First-principles data

[PBE+D3(BJ)] Hf3ZrS6Se2 [Pm], +3% biaxial strain in the (001) plane: hole mass (harmonic mean over directions) = 0.624 m_e, energy relative to the unstrained cell = 18.23 meV/atom, mean in-plane stress, positive in tension = 4.261 GPa
[hybrid DFT (HSE06)] Ge2VSbTe5 [P3m1], +1.6% biaxial strain in the (0001) plane, other dimensions held: net moment = 0.22 μB/atom